Simulation summary

a-In–Ga–Zn–O with cation ratio In:Ga:Zn = 3:1:1, Ga atom (bonded to 5 O; 3.78 Å from the defect) at an O vacancy holding one H (charge -1; as H on metal; the missing O was bonded to 3 In; nearest metals In at 1.8 Å, In at 2.0 Å, In at 2.5 Å, Zn at 2.6 Å and In at 3.6 Å) by r2SCAN (remark: such values missed their lab check; a learned potential made the glass; metals trap two of the electrons, and in HSE06 such forms are almost never as stable as charge +1) => ⁷¹Ga C_Q 14.9 MHz, asymmetry parameter η of the electric field gradient tensor 0.20
decomposition of surface-bound CNH to surface-bound CN and hydrogen adatom on Mo(110) by RPBE//rev-vdW-DF2 (remark: not checked against measurements) => reaction energy E_rxn, non-interacting separate adsorbates -0.72 eV
gaseous Ge(vinyl)4, name: tetravinylgermane by binary-encounter-Bethe (BEB) theory on Hartree-Fock orbitals with an ωB97M-V threshold (remark: not checked against measurements) => peak electron-impact TICS 22.7 Å², energy of the electron-impact ionisation cross-section maximum 70 eV
amorphous SiO2 slab bearing 4.1 surface Si-CH3 groups per nm², reaction HfCl4 → HfCl3* + Cl* (opening one of the surface's Si-O bonds), supercell area 1.45 nm², p_gas = 10 Pa by transition-state theory on rev-vdW-DF2//r2SCAN+rVV10 (remark: this method missed its lab check on sticking probabilities; an unconfirmed saddle; may include the release of crowding strain; one patch of a glass that a learned potential made; the slab may have a lower form; with estimated vibrations) => log10(net TOF / s⁻¹) at 150 °C, without competing reactions -13.3, log10(net TOF / s⁻¹) at 250 °C, without competing reactions -10.7, log10(net TOF / s⁻¹) at 350 °C, without competing reactions -8.9, log10(net TOF / s⁻¹) at 450 °C, without competing reactions -7.6
vacancy-compensated Ca-doped wurtzite Al0.67Sc0.33N (Ca on 12.5% of cation sites, vacancies on 4.17% of N sites), zero external stress, random alloy modelled by one Al26Sc16Ca6N46 SQS by r2SCAN+rVV10 => ε11^S (static, ⊥ c) 10.30, ε∥(0) for E ∥ c at fixed strain 16.73
amorphous HfO2 with 6.7 × 10¹⁴ OH cm⁻² originally, after conversion of 0.8 × 10¹⁴ cm⁻² of them to Br, A = 1.20 nm² per surface cell by rev-vdW-DF2//r2SCAN+rVV10 (remark: one patch of a glass that a learned potential made) => vacuum level offset between the modified and unmodified surfaces (modified minus unmodified), referenced to the bulk-like region of the slab 0.71 eV
SiI4(ads) on freestanding ML-MoS2, undissociated, 0.72 molecules/nm² by r2SCAN+rVV10 (remark: not checked against measurements) => adsorption energy (negative if bound) -0.55 eV
am-Al2O3 with a surface OH concentration of 7.2 per nm², surface O atom (bonded to H and Al, and to Al of the adsorbate; 0.2 Å below the adsorbate-free surface's top heavy atom) beside intact adsorbed AlHMe2, adsorbed at an areal density of 0.90/nm² by HSE06 ΔSCF on r2SCAN+rVV10 geometries (remark: its lab check passed, but had no case like this; one small patch, and a learned potential made the glass; the surface is metastable, as it has a lower form; a bond of the surface opens) => O 1s XPS binding energy referred to the vacuum level of the surface before adsorption and calibrated to a single measured peak 538.01 eV, ΔBE(O 1s) vs. the substrate peak 2.02 eV
InGaZnO4 [P2/m], gold-on-gallium substitution (Au_Ga), no cation disorder, net spin moment per supercell 0 μB in charge state 0 and 1 μB in charge state -1 by HSE06 (remark: such values missed their lab check) => free-to-bound emission linewidth at 0 K (hole capture in charge state -1) 0.40 eV
wurtzite GaN co-doped with Mg (25% of cation sites) and Ge (25% of cation sites), zero external stress, random alloy modelled by one Ga24Mg12Ge12N48 SQS by HSE06 (remark: not checked against measurements) => ε11^S (static, ⊥ c) 9.33, ε∥(0) for E ∥ c at fixed strain 10.23
Ni3Si [Pm-3m], boron interstitial (B_i), minimum-energy position, 6 Ni around B, α-B (rhombohedral) as the B source by r2SCAN (remark: not checked against measurements) => solution energy without ZPE correction 0.93 eV
Si(100)-(2×1) with two H atoms per dimer, one at each end, C atom (in C2H5O; bonded to 2 H, O and C) of reacted MeCHO (turned into C2H5O (with H from the slab, on Si)), adsorbed at an areal density of 0.85/nm² by r2SCAN+rVV10 (remark: other products may be lower) => length of the C–H bond 1.10 Å, length of the C–O bond 1.43 Å, C-C bond distance 1.51 Å, height above the topmost non-hydrogen atom of the adsorbate-free surface 1.9 Å
the Al adatom on Al/Au-terminated P21/m AuAl(10-1), ideal cut, lowest-energy termination, cell with β = 92° by r2SCAN (remark: not checked against measurements; may depend on the cell's size; this ideal face wouldn't be stable in equilibrium) => ν0 along [010] from the Vineyard formula 2.6 THz, ν_imag at the saddle point (magnitude), along [010] 1.4 THz
hydroxylated (001) surface of anatase TiO2 with 4.7 terminal OH groups per nm², N atom (in C6H19N2Si, which has no bond to the surface; bonded to H, 2 C and Si; donating an H bond to O) of reacted SiMe2(NMe2)2 (turned into C6H19N2Si (with H from the slab, with no bond to the surface)), adsorbed at an areal density of 0.78/nm² by r2SCAN ΔSCF on r2SCAN+rVV10 geometries (remark: not checked against measurements; the real surface's full reconstruction is left out; other products may be lower) => change in N 1s binding energy from that of N bonded to one Si and 2 C in bis(dimethylamino)dimethylsilane vapour 2.66 eV, N 1s XPS binding energy shift due to initial-state effects, relative to N attached to 2 C and Si in bis(dimethylamino)dimethylsilane (BDMADMS) vapor 3.72 eV, final-state term of the N 1s CLS vs N bonded to 2 C and Si in SiMe2(NMe2)2(g) -1.06 eV
reaction Ru(dmpd)2(g) + 3 CH3CH(CH3)OH(g) → Ru(s) + 3 CH3C(CH3)O(g) + 7 C2H4(g), dmpd: 2,4-dimethylpentadienyl by rev-vdW-DF2 (remark: this method missed its lab check, putting depositions too far uphill) => reaction energy from total electronic energies 4.65 eV, ΔrG at 200 °C, pi = 1 bar for every gas -1.08 eV, ΔrG at 300 °C, pi = 1 bar for every gas -2.14 eV, ΔrG at 400 °C, pi = 1 bar for every gas -3.19 eV
a-Si3N4 surface bearing 4.3 NH2 groups and 4.3 NH groups per nm², reaction [C2HN3]H* + RuO4 → [C2HN3]ORuO2(OH)* at a full inhibitor layer of 1,2,4-triazole (bound by triazole + NH2* → C2H2N3* + NH3; 3.4 per nm²), less one molecule per cell,, slab cell with a surface area of 1.16 nm² by HSE06-D3(BJ)//r2SCAN+rVV10 (remark: not checked against measurements; its edge-sharing tetrahedra may be unusually reactive; one patch of a glass that a learned potential made; the slab has a lower form) => TS energy relative to separated reactants 0.47 eV, ETS − EIS, with the adsorbed state as initial state (IS) 1.10 eV, reaction energy before product desorption, relative to the separated reactants -2.36 eV
bare InP(110), surface In atom (bonded to 3 P, and to Br of the adsorbate; 0.2 Å below the adsorbate-free surface's top heavy atom) beside reacted HBr (split into Br (on In) and H (on P)), coverage 0.68 per nm² by PBEsol ΔSCF on r2SCAN+rVV10 geometries (remark: its lab check passed, but had no case like this; its calibration, in a metal, may not carry over; other products may be lower) => In 3d5/2 XPS binding energy referred to the vacuum level of the surface before adsorption and calibrated to a single measured peak 448.84 eV
the gas-phase dissociation P(vinyl)2⁻ → P(vinyl)⁻ (rearranged) + C2H3 by ωB97M-V//ωB97X-D3(BJ) (remark: not checked against measurements) => dissociation energy (T = 0 K) 3.80 eV
amorphous In-Ga mixed oxide with a molar In-to-Ga ratio of 3:1, In atom (bonded to 6 O; 3.97 Å from the defect) at interstitial H (charge -1; as H on metal; nearest metals In at 1.8 Å, In at 1.9 Å, Ga at 2.8 Å, Ga at 3.0 Å and Ga at 3.7 Å) by LAK on r2SCAN geometries (remark: such values missed their lab check, which had only other elements; a learned potential made the glass; usually not the lowest form at this charge) => ¹¹⁵In quadrupole coupling C_Q (eQV_zz/h) -142 MHz
rutile TiO2 with 2 Ga for Ti and 1 O vacancy in 8 formula units, lowest arrangement found, (101) film clamped to the lattice of RuO2, space group P1, the ideal rutile cell's axes by PBEsol on r2SCAN+rVV10 geometries (remark: not checked against measurements; for one orientation of the dopants) => site-averaged aa component of the Ga Born effective charge tensor 3.29 e, avg. Ga Born effective charge (BEC, bb component) 3.18 e, average dynamical effective charge of gallium in the c direction 3.99 e, site-averaged aa component of the Ti Born effective charge tensor 6.01 e, avg. Ti Born effective charge (BEC, bb component) 5.73 e, average dynamical effective charge of titanium in the c direction 6.64 e
Ti-site co-substituted α-PbO2-type TiO2 (1 La + 1 Ta, 8-f.u. cell), lowest-energy configuration found, zero stress by LDA (remark: the same calculation in r2SCAN+rVV10 missed its lab check; the rutile cell is partly reconstructed; the α-PbO2-type cell is partly reconstructed; these methods wrongly put other TiO2 phases below rutile; the α-PbO2-type cell's phonons weren't tested) => relative phase energy E − E(rutile) -174.8 meV per formula unit
bare TiN (100) substrate, Mo atom (in F5Mo; bonded to 5 F, and to N of the surface) of the adsorbed product of the step MoF6 → MoF5* + F*, adsorbed at an areal density of 0.86/nm² by r2SCAN ΔSCF on r2SCAN+rVV10 geometries (remark: not checked against measurements; the program warned about the relaxation's electronic state; may be in another magnetic state; the product may have lower forms; less sure for a transition metal in a compound) => Mo 3d5/2 BE shift from Mo with 6 bonded F neighbors in MoF6 vapor (WF of the adsorbate-free surface added) -12.40 eV, initial-state Mo 3d5/2 CLS vs Mo bonded to 6 F in MoF6(g), after adding Φ of the adsorbate-free surface -7.18 eV, relaxation contribution to the Mo 3d5/2 chemical shift relative to Mo bonded to 6 F in the free MoF6 molecule, after addition of the adsorbate-free substrate's work function -5.22 eV
Co(EtCp)2 adsorbed on Co(0001) by rev-vdW-DF2 (remark: this method missed its lab check on binding energies) => adsorption Gibbs free energy ΔG_ads(T, p) at T = 200 °C and p = 10 Pa, harmonic approximation -0.32 eV, adsorption Gibbs free energy ΔG_ads(T, p) at T = 300 °C and p = 10 Pa, harmonic approximation -0.01 eV, adsorption Gibbs free energy ΔG_ads(T, p) at T = 400 °C and p = 10 Pa, harmonic approximation 0.30 eV
Sc(CH3)Br2* dissociation into ScBr2* and CH3* on the Al/Sc-terminated Al3Sc(111) surface by rev-vdW-DF2 (remark: this method missed its lab check) => intrinsic activation energy of the surface step, from the adsorbed reactant 0.58 eV
a-In–Ga–Zn–O with cation ratio In:Ga:Zn = 2:1:1, Zn atom (bonded to 5 O; 3.18 Å from the defect) at interstitial H (charge -1; as a hydroxyl; nearest metals In at 2.6 Å, In at 2.7 Å, Zn at 2.8 Å, Ga at 2.8 Å and Zn at 3.2 Å) by r2SCAN (remark: not checked against measurements; a learned potential made the glass; it may ionize in a larger cell; metals trap two of the electrons, and in HSE06 such forms are almost never as stable as charge +1; without the cell's charged background, about 0.2 eV higher per unit of positive charge; with the core hole its sign may differ) => initial-state Zn 1s core-level shift (CLS) from the mean Zn binding energy in the defect-free film 0.10 eV, initial-state contribution to the Zn 1s binding energy shift, referenced to the same atom with no defect present 0.11 eV
O-deficient, Sc-doped monoclinic Hf0.75Zr0.25O2 (P21/c), 6.25% of cation sites holding Sc and 1.56% of O sites empty for charge neutrality, zero external stress, random alloy modelled by one Hf23Zr7Sc2O63 SQS by r2SCAN (remark: not checked against measurements) => shortest pseudocubic lattice parameter 5.130 Å, length of the middle pseudocubic axis 5.183 Å, longest pseudocubic lattice parameter 5.301 Å
clean Pt(111), MoCl5 adsorbed on a full inhibitor layer of 3-hexyne (bound by hexyne → C6H9* + ½ H2; 3.0 per nm²), less one molecule per cell,, slab cell with a surface area of 1.67 nm² by rev-vdW-DF2//r2SCAN+rVV10 (remark: not checked against measurements) => molecular adsorption energy (negative if bound) -1.53 eV
decomposition of surface-bound C2H2 to 2 surface-bound CH fragments on hafnium/nitrogen-terminated HfN(100) by optB88-vdW//rev-vdW-DF2 (remark: the same calculation in rev-vdW-DF2 missed its lab check; the program warned about an electronic state) => intrinsic activation energy of the surface step, from the adsorbed reactant 2.67 eV, Ea,app (from the gas-phase reactant) 0.71 eV
reaction of [Cu(H2O)6]²⁺ with H3SiO4⁻ in water to give [Cu(H3SiO4)(H2O)5]⁺ and H2O, ligand, in any protonation state: silicate by PBE0-D3(BJ)/SMD//B3LYP-D4 with no outer waters (remark: the same calculation in ωB97M-V/SMD missed its lab check; the method's mean absolute error on like measurements is 8.8 log units) => common logarithm of the equilibrium binding constant at 25 °C 13.0
a free-standing (110) film of 3 cation layers cut from rutile (P42/mnm) GeO2, bare by PBEsol on r2SCAN+rVV10 geometries (remark: not checked against measurements) => surface energy (mean of both faces) 1.11 J m-2, excess energy over the rutile-type (P42/mnm) bulk crystal 414.4 meV per cation, absolute value of the vacuum-level discontinuity across the film 0.00 eV
reaction Ni(CH3CH(CH3)NCHCHNC(CH3)CH3)(iPr-dad)* → Ni(iPr-dad)* + CH3CH(CH3)NCHCHNC(CH3)CH3* on Al/Ni-terminated NiAl(110), iPr-dad: 1,4-diisopropyl-1,4-diazabutadiene by harmonic transition-state theory on r2SCAN+rVV10//rev-vdW-DF2 (remark: the same calculation in rev-vdW-DF2 missed its lab check on barriers; the barrier may be far too high, as the path may not begin at the reactant's lowest pose) => log10 k_fwd (s⁻¹) at 200 °C 1.9, log10 k_fwd (s⁻¹) at 300 °C 3.8, log10 k_fwd (s⁻¹) at 400 °C 5.1, log10 of the reverse rate coefficient in s⁻¹ per surface site at 300 °C, for unit coverages of the reacting species -0.3
gaseous Hhfac, name: hexafluoroacetylacetone (enol) by ωB97M-V//ωB97X-D3(BJ) => cation relaxation energy (E_relaxed − E_neutral geometry) -0.35 eV, negative-ion energy change on relaxing from the neutral's geometry -0.49 eV